Q: What does PBEsol give for the band of the symmetric N-H stretch of weakly hydrogen-bonded NH2 bonded to Hf and Si (one mode per cell) at the reacting site after the step N-H* + HfBr4 → N-HfBr3* + HBr on (0001) face of beta-Si3N4 carrying 6.0 NH2 sites and 6.0 NH sites per nm² (1.5 nm² supercell) (remark: not checked against measurements; the product may have lower forms; rough, from few k-points)?
A: The IR intensity per cell summed over both in-plane directions is 120 km/mol.

Task: estimate the ωB97M-V/SMD//B3LYP-D4 result for HF attack on a Cd(OH)(H2O)2-SH cluster representing CdS with Cd–S bond rupture in aqueous medium (3 extra explicit H2O, [etchant] = 1 M, incoming ligand coordinates to the metal first) (remark: this method missed its lab check; the change with temperature is unreliable; the metal has fewer neighbors than in many solids, so may react far more easily than its film; the metal may hold too few waters; ωB97M-V's barriers on metals are below measured ones).
Answer: Gibbs free energy barrier at 80 °C (largest rise from the reactants or any preceding minimum) 65.5 kJ mol⁻¹ and log10(k_Eyring/s⁻¹) per bond at 80 °C with 1 mol/L etchant 3.2

Q: What does rev-vdW-DF2//r2SCAN+rVV10 give for the reaction HBr(g) → HBr(surface, split or whole) on HBr-covered GaN(10-10) (4.1 HBr/nm², initially bare) (surface unit cell of 0.99 nm²) (remark: not checked against measurements)?
A: The mean energy of reaction for building up this coverage from zero is -3.10 eV and the mean energy change of the reaction on going from 3.0 nm⁻² to this coverage is -3.18 eV.

Task: estimate the r2SCAN result for W in place of Ti at the coincidence-lattice heterointerface of C54 TiSi2(001) and Si-terminated 3C-SiC(111) (substituting at Ti site lying 1.2 Å from the interface plane, 1 solute per 0.59 nm² of interface area, 3:7 surface unit-cell matching, 10.7° relative rotation, SiC strains 1.6% and 1%, a ≤ b ≤ c axis order) (remark: not checked against measurements; an idealized interface, with no sites tried inside the SiC).
Answer: energy change on moving the solute from a substitutional site in bulk TiSi2 to the segregation site 0.17 eV